Calculated properties

1. Ba2FeTaO6 (space group Fm-3m): r²SCAN+rVV10 (remark: doubtful: it includes the strain energy of another functional's geometry) enthalpy of formation -3.02 eV per atom
2. SnGe2S3 (space group I4/mmm): SevenNet-0 (machine-learned potential) enthalpy of formation -0.23 eV per atom
3. LaSi2Zn3 (space group P6/mmm, #191): RPBE (remark: doubtful: it includes the strain energy of another functional's geometry) enthalpy of formation -0.13 eV per atom
4. AlCe2O6Ti (space group P4/mmm, #123): MACE-MPA-0 (machine-learned potential) enthalpy of formation -3.27 eV per atom
5. AuInMnNi (space group F-43m, #216): revPBE (remark: doubtful: it includes the strain energy of another functional's geometry) enthalpy of formation -0.03 eV per atom
6. PtS4Zr (space group C2/m, #12): r2SCAN (remark: doubtful: it includes the strain energy of another functional's geometry) enthalpy of formation -1.04 eV per atom
7. InTaO2S2 (space group Cmmm): LAK (remark: doubtful: it includes the strain energy of another functional's geometry) enthalpy of formation -1.72 eV per atom
8. Fe3Pd2 (space group R-3m, #166): MACE-MPA-0 (machine-learned potential) enthalpy of formation 0.05 eV per atom
9. MnFe2Co (space group P3m1): r2SCAN (remark: doubtful: it includes the strain energy of another functional's geometry) enthalpy of formation 0.54 eV per atom
10. PdCuPtSn (space group F-43m): PBE enthalpy of formation -0.35 eV per atom
11. Cd2AgIn (space group F-43m): PET-OMat-S (machine-learned potential) enthalpy of formation 0.05 eV per atom
12. CaMnO2S (space group P4/mmm, #123): LDA enthalpy of formation -1.91 eV per atom